Calculated properties

When Rb2CuCl4 (space group Cmce) is calculated with HSE, the calculated band-gap energy is 2.46 eV.

We ran HSE on Ba2Cu2FeF11 (space group P32) and found that its calculated band-gap energy is 4.84 eV.